Computed values

| crystal | symmetry | case | method | remark | result |
|---|---|---|---|---|---|
| CoNiSi2 | P4mm | on the lattice of PtNiSi2 | DFT-PBE | - | density of states within about 0.2 eV of the Fermi level 0.547 states/eV per atom; mean Fermi velocity 3.071 10⁵ m/s |
| Nb2SSeTe2 | P3m1 | - | DFT-PBEsol | - | density of states within about 0.2 eV of the Fermi level 1.110 states/eV per atom |
| Ba2FeNbO6 | P4/mmm | at 7.5 GPa | DFT (LDA) | - | density of states within about 0.2 eV of the Fermi level 0.272 states/eV per atom; spin polarisation near the Fermi level -39.51 %; largest spin moment on one atom 2.986 μB |
| hexagonal Mg-Pb compound MgPb3 | P-6m2, #187 | - | RPBE | - | density of states within about 0.2 eV of the Fermi level 0.493 states/eV per atom; mean Fermi velocity 10.69 10⁵ m/s; shear modulus (Hill average) 6.83 GPa; Young's modulus (Hill average) 19.14 GPa; elastic constant C11 42.86 GPa; elastic constant C12 26.68 GPa |
| tetragonal zirconium silicide Zr2Si | I4/mcm, #140 | (001)-plane biaxial strain: +4.5% | DFT-PBEsol | - | density of states within about 0.2 eV of the Fermi level 0.462 states/eV per atom; energy relative to the unstrained cell 59.16 meV/atom; mean in-plane stress, positive in tension 10.75 GPa |
| W7Mo | P-4m2 | +2% uniaxial strain along [110], other dimensions held | TPSS | doubtful | density of states within about 0.2 eV of the Fermi level 0.390 states/eV per atom |
| tetragonal InSbO4 | P-4m2, #115 | - | DFT-PBE | doubtful | density of states within about 0.2 eV of the Fermi level 0.025 states/eV per atom |
| LuVCd | I4mm | - | AM05 | not the ground state | density of states within about 0.2 eV of the Fermi level 1.044 states/eV per atom; mean Fermi velocity 2.022 10⁵ m/s; spin polarisation near the Fermi level 21.12 %; largest spin moment on one atom 2.383 μB |
| cubic titanium gallium nitride TiGa3N4 | Pm-3m, #221 | - | DFT-PBE | - | density of states within about 0.2 eV of the Fermi level 0.280 states/eV per atom; shear modulus (Hill average) 104.7 GPa; Young's modulus (Hill average) 268.2 GPa; elastic constant C11 311.0 GPa; elastic constant C12 150.1 GPa; elastic constant C44 124.9 GPa |
| orthorhombic W-Mo compound WMo2 | Fmmm, #69 | (100)-plane biaxial strain: +2% | DFT (LDA) | - | density of states within about 0.2 eV of the Fermi level 0.564 states/eV per atom; mean Fermi velocity 7.606 10⁵ m/s; energy relative to the unstrained cell 20.88 meV/atom; mean in-plane stress, positive in tension 11.01 GPa |
| Fe2Sb | P4/nmm | - | WC | - | density of states within about 0.2 eV of the Fermi level 0.841 states/eV per atom; spin polarisation near the Fermi level -30.62 %; largest spin moment on one atom 2.454 μB |
| VHfTaSe6 | P3m1 | -1.5% biaxial strain in the (0001) plane | optB88-vdW | - | density of states within about 0.2 eV of the Fermi level 0.450 states/eV per atom; spin polarisation near the Fermi level 29.74 %; largest spin moment on one atom 1.179 μB |